Q: What does r²SCAN+rVV10 with HSE06 band edges give for nickel substituting for aluminum in BaAl₂Te₄ (P4/nbm) (Wyckoff 2c, x = 0.75, y = 0.25, z = 0, in the chemical potential limit that most favors the defect)?
A: The formation energy with Fermi level at valence band top (charge +3) is 1.99 eV, the formation energy with Fermi level at valence band top (charge +2) is 1.38 eV, the formation energy with Fermi level at valence band top (charge +1) is 1.00 eV, the formation energy with Fermi level at valence band top (charge 0) is 1.28 eV, the formation energy with Fermi level at valence band top (charge -1) is 2.33 eV and the formation energy with Fermi level at valence band top (charge -2) is 4.68 eV.

Q: What does hybrid DFT (HSE06) give for K₃Mo₂Br₉(0001) surface (P6₃/m) (K termination above 3 Br, from the bulk band edges)?
A: The electron affinity is 3.06 eV.

Task: estimate the r²SCAN+U result for a neutral oxygen-site vacancy in Y₂Co(SO₄)₂(TeO₃)₂ (P-1) (2i site at (0.13, 0.77, 0.93), O-rich conditions).
Answer: change of net moment 0.0 μB

Task: estimate the r²SCAN with HSE06 band edges result for oxygen substituting for nitrogen in CaCN₂ (R-3m) (remark: further charges may be stable).
Answer: transition level above valence band (+1/0) 2.96 eV, transition level below conduction band (+1/0) 1.86 eV, transition level above valence band (0/-1) 2.98 eV and transition level below conduction band (0/-1) 1.84 eV

Task: estimate the r²SCAN+rVV10 result for Co3Ta4Se12 (P-1).
Answer: layer electron affinity 5.24 eV, layer net moment 1 μB per formula unit, layer thickness between outermost nuclei 5.22 Å, layer spacing in the crystal 6.57 Å and shortest contact between layers 3.53 Å

Q: What does r²SCAN+rVV10 give for C₂₄H₂₈B₂CaN₁₆O₂(0 1 1) surface (P-1) (H (out of C₂H₂N) termination above CHN (out of C₃H₃N), half a plane of C₂N₂, C₂H₂ (out of C₃H₃N), H, H, C₂H₂, C₂HN (out of C₂H₂N) and N)?
A: The surface energy is 0.26 J/m².

Task: estimate the DFT (r2SCAN) result for a random alloy of MoRh₀.₅Ir₀.₅ (Pmma).
Answer: formation energy -0.27 eV per atom

Task: estimate the r²SCAN+rVV10 result for C₃H₆MnN₄O₄(1 1 0) surface (Pca2₁) (H termination above H₃O).
Answer: moment within spheres of topmost atoms (Mn) 4.14 μB

Q: What does r²SCAN with HSE06 band edges give for the lead self-interstitial in PbAs₂O₆ (P-31m) (remark: further charges may be stable)?
A: The transition level above valence band (+2/+1) is 2.95 eV, the transition level below conduction band (+2/+1) is 0.91 eV, the transition level above valence band (+1/0) is 3.27 eV and the transition level below conduction band (+1/0) is 0.59 eV.

Q: What does DFT (r2SCAN) give for Hf₆CN₂ (P-31m)?
A: The states at Fermi level with spin-orbit coupling is 0.82 per eV per atom and the cohesive energy with spin-orbit coupling is 7.09 eV/atom.

Q: What does r²SCAN+rVV10 with HSE06 band edges give for Ag on Cd's site in wurtzite CdS (P63mc) (in the growth that favours it most) (remark: further charges may be stable)?
A: The formation energy with Fermi level at valence band top (charge +3) is 1.75 eV, the formation energy with Fermi level at valence band top (charge +2) is 1.31 eV, the formation energy with Fermi level at valence band top (charge +1) is 1.31 eV, the formation energy with Fermi level at valence band top (charge 0) is 0.89 eV and the formation energy with Fermi level at valence band top (charge -1) is 1.80 eV.

Q: What does DFT (r2SCAN) give for the (100) surface of Ba4SrSn5O15 (P4/mmm) (ending in Ba4SrO5 over Sn5O10, from the bulk band edges)?
A: The electron affinity is 2.48 eV.